When InGaZnO4 (R3m) with V on 11.1% of the Zn sites (1.4×10²¹ cm⁻³) (crystal with Ga and Zn in separate layers, periodic array of neutral dopants, at the undoped r2SCAN lattice, no spin-orbit coupling) is calculated with DFT-r2SCAN (remark: not checked against measurements), the V-projected weight of the conduction-band edge is 0.6 % and the CBM exchange splitting ΔE$_{ex}$ (minority − majority) is 0.015 eV.